Computed values

formula & space group & functional & remark & calculated band gap [eV] & measured \\
\hline
Ag2Be6ScAlO10 & P-3m1, No. 164 & DFT-HSE06 & - & 3.04 & - \\
TaWC & P3m1, No. 156 & DFT-r2SCAN & - & 0.00 & - \\
Sr2CdBi2 & Cmc21, No. 36 & DFT-HSE06 & without spin-orbit coupling & 0.46 & - \\
ordered Ga1.5Al1.5O4 & P-1, No. 2 & DFT-HSE06 & - & 4.63 & - \\
TlGaO2 & Ima2, No. 46 & DFT-HSE06 & - & 3.11 & - \\
Nd2NiPdO5 & P41, No. 76 & an optimally tuned hybrid & 4f levels left out & 2.44 & - \\
PbYBiZrO6 & P2/c, No. 13 & DFT-HSE06 & - & 2.92 & - \\
WSiP3 & R3m, No. 160 & DFT-HSE06 & - & 0.86 & - \\
Sr2PaP3 & C2/m, No. 12 & DD-RSH-CAM with spin-orbit coupling & - & 1.36 & - \\
Ga4GeN5 & I-4 & r2SCAN+rVV10 & - & 0.00 & - \\
Pb2SnGeS4 & R3m & DFT-r2SCAN & - & 0.50 & - \\
MgSc2O4 & Fd-3m & an optimally tuned hybrid & - & 6.80 & - \\
Nb3InN & Cmcm & DFT-r2SCAN & - & 0.00 & - \\
ZnBe15O16 & P3m1, No. 156 & DFT-HSE06 & - & 3.69 & - \\
Ta5Fe6GeSb4 & I-4 & DFT-r2SCAN & - & 0.00 & - \\
LiGeNbO5 & Pnma, No. 62 & DFT-HSE06 & - & 5.25 & - \\
sodium auride & Fm-3m, No. 225 & DFT-HSE06 & - & 1.33 & - \\
Ni2Zr3S6 & R3, No. 146 & r2SCAN+rVV10 & - & 0.16 & - \\
MgGe & Cmcm & DFT-r2SCAN & - & 0.00 & - \\
HfV4O12 & Pbcn, No. 60 & DFT-HSE06 & - & 4.12 & - \\
wurtzite lithium fluoride & - & r2SCANh & - & 9.68 & LiF (Fm-3m): band gap 14.2 eV \\
zinc metaborate & I-4, No. 82 & DD-r2SCANH with spin-orbit coupling & - & 8.84 & - \\
ordered K0.5Na0.5VMoO6 & P1, No. 1 & DFT-HSE06 & - & 2.96 & - \\
Hg3V2O6 & P21/c, No. 14 & an optimally tuned hybrid with spin-orbit coupling & - & 2.33 & - \\